| Formula | Case | Method | Remark | Result |
|---|---|---|---|---|
| bare Ru(0001) slab | surface Ru atom (bonded to 9 Ru, and to Ti of the adsorbate; level with the adsorbate-free surface's top heavy atom; one of 2 alike) beside the adsorbed product of the step TiCl3* → TiCl2* + Cl* (earlier: TiCl4 dissociates at its bond to Cl), surface coverage 0.99 nm⁻² | r2SCAN ΔSCF on r2SCAN+rVV10 geometries | its lab check passed, but had no case like this; the product may have lower forms | core-level Ru 3d5/2 binding energy (from the Fermi level, calibrated to one measured line) 279.61 eV; core-level Ru 3d5/2 binding-energy shift (relative to the substrate's own line) -0.39 eV; initial-state part of the Ru 3d5/2 shift (relative to the substrate's own line) -0.47 eV; final-state (screening) part of the Ru 3d5/2 shift (relative to the substrate's own line) 0.08 eV |
| clean RuAl(110) surface | surface Ru atom (bonded to H, 6 Al and 4 Ru, and to C of the adsorbate; 0.1 Å above the adsorbate-free surface's top heavy atom) beside intact adsorbed C2H4, surface coverage 1.00 nm⁻² | RPBE ΔSCF on r2SCAN+rVV10 geometries | its lab check passed, but had no case like this; its calibration, in a metal, may not carry over | core-level Ru 3d5/2 binding energy (from the Fermi level, calibrated to one measured line) 278.73 eV |